First-principles data

- intermetallic YLu2Sc3Pd6 (Immm), [001] axis strained uniaxially by -0.5%: DFT-r2SCAN unit-cell parameter a 4.783 Å, unit-cell edge length b 6.745 Å, cell parameter along the c axis 14.25 Å, D_calc 8.758 g/cm³, mean nearest-neighbour (NN) spacing 2.881 Å, smallest first-neighbour distance of yttrium 2.950 Å
- C7H6N4O (P-1): r²SCAN+rVV10 direction-averaged hole mass m_h (harmonic mean) 4.622 m_0
- MgSiO3 post-perovskite (Cmcm), +2.4% uniaxial strain along [100], other dimensions held: DFT-HSE06 mean nearest-neighbour (NN) spacing 1.850 Å, smallest first-neighbour distance of silicon 1.783 Å, longest Si–X distance (X = first-shell neighbor) 1.822 Å
- AsIn4PSb2 (Amm2), under 1 GPa: DFT-r2SCAN bulk modulus K 56 GPa
- intermetallic Fe6PtNi (I4/mmm): DFT-PBEsol largest on-site spin moment 2.566 μB
- copper indium gallium sulfide (Cu2InGaS4) (I-42m), under 6 GPa: mBJ direction-averaged hole mass m_h (harmonic mean) 0.675 m_0
- Nb3Pd (Pm-3n): SevenNet-0 (machine-learned potential) lowest optical-branch frequency at the BZ center (negative for an imaginary mode) 87.77 cm^-1
- C4Cl3CoGeO4 (R3), under 0.5 GPa: HSE06+D3(BJ) (remark: without LO-TO splitting) highest-frequency Γ mode without LO–TO splitting 2234 cm^-1